Calculations on an O atom (of a hydroxyl; neighbours Zn at 2.09 Å (which has 4 O), In at 2.16 Å (6 O), Zn at 2.18 Å (6 O); H at 0.977 Å; 0.98 Å from the defect) at interstitial H (charge +1; as a hydroxyl; nearest metals Zn at 2.4 Å, Zn at 2.6 Å, In at 2.7 Å, In at 2.7 Å and In at 2.8 Å) in a-InGaZnO (In:Ga:Zn = 2:2:1) with LAK on r2SCAN geometries (remark: such values missed their lab check; a learned potential made the glass) yield a quadrupole coupling C_Q of ¹⁷O of -5.85 MHz and a field-gradient asymmetry η of 0.50.
With HSE06 ΔSCF, we obtain for an O atom (bonded to 3 Si at 1.75 to 1.82 Å; 4.6 Å from the defect's centre; 4.4 Å into the amorphous SiO2 from the interface at the Ga face (0001) of GaN) at an O vacancy (charge +2; 3.6 Å into the amorphous SiO2 from the interface at the Ga face (0001) of GaN) in a stack of SiO2 on the polar faces of GaN (remark: atoms' shifts narrowly missed their lab check; one small model of the interface; atoms move off their sites) a core-level O 1s binding-energy shift (relative to the same atom without the defect) of 3.00 eV.
Calculations on adsorbed N* on the (0001) facet of elemental ruthenium (space group P63/mmc) (N adsorbed in an hcp hollow at the close-packed B-type step ({111}-like microfacet) and coordinated to 1 edge and 2 terrace Ru, one adsorbate per 8.1 Å of step, unreconstructed stepped (01-19) surface, alternating A- and B-type steps, average terrace width 10.5 Å) with r2SCAN+rVV10 on rescaled PBEsol geometries (remark: not checked against measurements) yield an energy relative to its best terrace site of 0.34 eV.
With ωB97X-D3(BJ), we obtain for gaseous SiCl(OSiH3) (name: chloro(siloxo)silicon) a Hirshfeld charge on the central Si atom of 0.33 e, a Hirshfeld charge on the Cl atom of -0.15 e and a Hirshfeld charge on the siloxo ligand of -0.17 e.